Calculated properties

[r²SCAN] La3BiO3 (C2/m): La–neighbour distance averaged over the 4 closest atoms = 2.440 Å
[r²SCAN] La5LuBi2O6 (Cm): La–neighbour distance averaged over the 4 closest atoms = 2.437 Å, Lu–neighbour distance averaged over the 4 closest atoms = 2.250 Å